gaseous Y(SiH3)3⁻, doublet, anion of: tris(silyl)yttrium
functional: ωB97X-D3(BJ)
q_Hirshfeld(Y): 0.23 e
Hirshfeld charge on each silyl ligand: -0.41 e
Hirshfeld spin population on the Y atom: 0.88
Hirshfeld spin population on each silyl ligand: 0.04

gaseous YI⁻, doublet, anion of: yttrium monoiodide
functional: ωB97X-D3(BJ)
q_Hirshfeld(Y): -0.56 e
q_Hirshfeld(I): -0.44 e
Hirshfeld spin population on the Y atom: 0.98
Hirshfeld spin population on the I atom: 0.02

gaseous YCl3(NHMe2), name: trichloro(dimethylamine)yttrium
functional: ωB97X-D3(BJ)
q_Hirshfeld(Y): 0.64 e
charge on each chlorine atom by Hirshfeld partitioning: -0.32 e
Hirshfeld charge on the dimethylamine ligand: 0.32 e